Simulation summary

* N_O in a-InGaZnO4 (cooling rate 3 K/ps), on a threefold-coordinated O site with Ga neighbors at 1.89, 1.89 and 1.92 Å in the pristine host: HISS (remark: a learned potential made the glass; not checked against measurements, and a related check on crystals missed; a single hole may be bound too weakly; one site in one model; includes a lasting rearrangement of the glass) transition level below conduction band (+1/0) 0.86 eV, transition level below conduction band (0/-1) 1.28 eV, transition level above valence band (+1/0) 2.59 eV, transition level above valence band (0/-1) 2.17 eV